First-principles data

| Compound | Symmetry | Method | Remark | ΔHf [eV atom⁻¹] |
|---|---|---|---|---|
| Al₄RhY₂Ge₂ | #139 | WC | doubtful: it includes the strain energy of another functional's geometry | -0.80 |